Simulation summary

| Compound | Symmetry | Functional | Remark | Result | observed |
|---|---|---|---|---|---|
| cesium ruthenium iodide Cs2RuI6 | Fm-3m | r2SCAN-L | doubtful: it includes the strain energy of another functional's geometry | energy of formation -1.01 eV/atom | - |
| Pd-Cu-Au compound PdCu4Au2 | P-4m2 | DFT (PBEsol) | - | volume 14.5 Å³/atom | - |
| tetragonal zircon BVO | - | hybrid DFT (HSE06) | - | lattice constant a 7.311 Å; lattice constant c 6.419 Å; density 6.270 g/cm³; mean distance to the nearest neighbour 1.820 Å; mean distance from V to its 4 nearest neighbours 1.705 Å | a = 7.303, c = 6.458 Å (dreyerite, zircon type), density 6.25 g/cm³ (dreyerite, X-ray) |
| PtPdSi | P4/nmm | sX-LDA | - | density of states within about 0.4 eV of the Fermi level 0.161 states/eV per atom | - |